First-principles data

## dried non-crystalline SiO2 with strained, surface-exposed Si and free OH at an areal density of 1.4 nm⁻², surface Si atom (bonded to 3 O, and to O of the adsorbate; 1.3 Å below the adsorbate-free surface's top heavy atom) beside reacted SiPh(OMe)3 (split into C8H11O2Si (on O) and CH3O (on Si)), areal coverage of 0.69 per square nanometer
r2SCAN ΔSCF on r2SCAN+rVV10 geometries results
remark: its lab check passed, but had no case like this; one small patch, and a learned potential made the glass; the surface is metastable, as it has a lower form; other products may be lower
Si 2p3/2 BE (vs. E_vac of the adsorbate-free surface, one-point calibration to experiment): 108.42 eV
Si 2p3/2 core-level shift with respect to the substrate line: -0.39 eV
Si 2p3/2 BE shift from the substrate line (initial-state part only): -0.47 eV
relaxation contribution to the Si 2p3/2 chemical shift with respect to the substrate peak: 0.08 eV

## clean NiSi(010) surface (indexed in Pnma with b as the shortest axis), surface Si atom (bonded to 4 Ni and Si, and to Si of the adsorbate; 0.1 Å above the adsorbate-free surface's top heavy atom) beside reacted SiBr4 (split into Br3Si (on Ni and Si) and Br (on Si)), areal coverage of 0.89 per square nanometer
r2SCAN ΔSCF on r2SCAN+rVV10 geometries results
remark: its lab check passed, but had no case like this; the thin slab distorts; the surface is metastable, as it has a lower form; other products may be lower
Si 2p3/2 core-electron binding energy (CEBE) from E_F on a scale anchored to one measured line: 99.27 eV
Si 2p3/2 core-level shift with respect to the substrate line: -0.30 eV
Si 2p3/2 BE shift from the substrate line (initial-state part only): -0.32 eV
relaxation contribution to the Si 2p3/2 chemical shift with respect to the substrate peak: 0.02 eV

## Si(100)-(2×1):H with H–Si–Si–H dimers, surface Si atom (bonded to 3 Si; 2.7 Å below the adsorbate-free surface's top heavy atom; one of 2 alike) beside intact adsorbed CH2, areal coverage of 0.85 per square nanometer
PBEsol ΔSCF on r2SCAN+rVV10 geometries results
remark: at best metastable, as a reacted form is lower; a bond of the surface opens; less sure, as electrons probably drifted into a level that the hole pulls down
Si 2p3/2 BE (vs. E_vac of the adsorbate-free surface, one-point calibration to experiment): 103.61 eV
Si 2p3/2 core-level shift with respect to the substrate line: -0.38 eV

## clean Si-Co-Si trilayer-terminated CoSi2(111), Si atom (in Cl2Si; bonded to 2 Cl, and to Co of the surface) of reacted SiCl4 (split into Cl2Si (on Co) and 2 × Cl (on Co and Si)), areal coverage of 0.91 per square nanometer
r2SCAN ΔSCF on r2SCAN+rVV10 geometries results
remark: its lab check passed, but had no case like this; other products may be lower
Si 2p3/2 core-electron binding energy (CEBE) from E_F on a scale anchored to one measured line: 101.14 eV
Si 2p3/2 core-level shift with respect to the substrate line: 1.76 eV
Si 2p3/2 BE shift from the substrate line (initial-state part only): 1.69 eV
relaxation contribution to the Si 2p3/2 chemical shift with respect to the substrate peak: 0.07 eV

## (0001)-oriented β-Si3N4 with surface concentrations of 6.0 × 10¹⁴ NH2/cm² and 6.0 × 10¹⁴ NH/cm², Si atom (in SiH3; bonded to 3 H, and to N of the surface) of the adsorbed product of the step N-H* + Si2H6 → N-SiH3* + SiH4, areal coverage of 0.67 per square nanometer
HSE06 ΔSCF on r2SCAN+rVV10 geometries results
remark: its lab check passed, but had no case like this; the product may have lower forms
Si 2p3/2 BE (vs. E_vac of the adsorbate-free surface, one-point calibration to experiment): 105.21 eV
Si 2p3/2 core-level shift with respect to the substrate line: 0.54 eV

## bare TiSi2 (001) substrate (C54 phase), surface Si atom (bonded to 2 Si and 4 Ti, and to Mo of the adsorbate; 0.1 Å below the adsorbate-free surface's top heavy atom; one of 2 alike) beside reacted MoF6 (split into F4Mo (on Si and Ti) and 2 × F (on Ti)), areal coverage of 0.64 per square nanometer
r2SCAN ΔSCF on r2SCAN+rVV10 geometries results
remark: its lab check passed, but had no case like this; the thin slab distorts; the surface is metastable, as it has a lower form; other products may be lower
Si 2p3/2 core-electron binding energy (CEBE) from E_F on a scale anchored to one measured line: 99.12 eV
Si 2p3/2 core-level shift with respect to the substrate line: 0.14 eV
Si 2p3/2 BE shift from the substrate line (initial-state part only): 0.17 eV
relaxation contribution to the Si 2p3/2 chemical shift with respect to the substrate peak: -0.03 eV

## bare AlN(10-10), Si atom (in F3Si; bonded to 3 F, and to N of the surface) of reacted SiF4 (split into F3Si (on Al and N) and F (on Al)), coverage 1.08 per nm²
r2SCAN ΔSCF on r2SCAN+rVV10 geometries results
remark: its lab check passed, but had no case like this; other products may be lower
Si 2p3/2 BE (vs. E_vac of the adsorbate-free surface, one-point calibration to experiment): 109.07 eV